{"formula": "Mn3Pt5", "sg": "P2/m, monoclinic", "xc": "HISS", "total magnetic moment per atom [μ_B/atom]": 0.00}